Crystal, Case, Method, Remark, Result
free-standing (101) slab of nonpolar orthorhombic (Pbcn) ZrO2 with 8 cation layers, "Miller indices referred to a 5.0 × 5.6 × 5.2 Å cell, 2 H2O adsorbed per 41 Å² surface cell on each side", r²SCAN+rVV10, not checked against measurements; the Pbcn crystal isn't quite a minimum; it may have no barrier to the lower form; sensitive to the arrangement of H; only metastable; the k-mesh can miss a band edge, "electron affinity from the bulk CBM, averaged over both surfaces 1.98 eV"
vacuum-separated HfO2 (010) slab containing 6 cation planes and constructed from the non-centrosymmetric orthorhombic structure (space group Pca2_1), "bulk P along [001], HF surface density of 1 per 26 Å² on each of the two faces", one-shot HSE06 on r²SCAN+rVV10 orbitals and geometries, not checked against measurements; sensitive to the arrangement of H; the k-mesh can miss a band edge, "electron affinity from the bulk CBM, averaged over both surfaces 2.77 eV"
a free-standing (100) film of 5 cation layers cut from antipolar orthorhombic (Pbca) Hf0.5Zr0.5O2, "indexed on a 10.0 × 5.2 × 5.1 Å cell, Hf and Zr in alternate planes, bare", one-shot HSE06 on r²SCAN+rVV10 orbitals and geometries, not checked against measurements; the k-mesh can miss a band edge, "electron affinity E_ea of the termination with the higher vacuum energy, using the bulk conduction band edge 3.16 eV; electron affinity (EA) based on the bulk conduction band edge, on the side where the vacuum level is lower 2.87 eV"